{"compound": "Ti2CoRhAs2", "space_group": "Pm", "method": "DFT-r2SCAN", "effective mass of electrons [m₀]": 3.30}